DFT results

* AgBiO3 (space group C2/m): DFT-PBEsol lowest zone-centre optic mode frequency (negative when imaginary) 65.31 cm^-1
* Bi2OS2 (space group C2/m, No. 12): r2SCAN+D3(BJ) lowest zone-centre optic mode frequency (negative when imaginary) 33.55 cm^-1
* magnesium orthotitanate (space group Imma, No. 74): SevenNet-l3i5 (machine-learned potential) lowest zone-centre optic mode frequency (negative when imaginary) 153.5 cm^-1
* TaNbAu (space group P4/nmm): DFT-PBEsol lowest zone-centre optic mode frequency (negative when imaginary) 75.86 cm^-1, ab-plane electron-phonon resistivity at 300 K 20.20 μΩ cm, phonon-limited electrical resistivity ρc at 300 K 24.57 μΩ cm, total EPC strength λ 0.489, 300 K electron mean free path 5.965 nm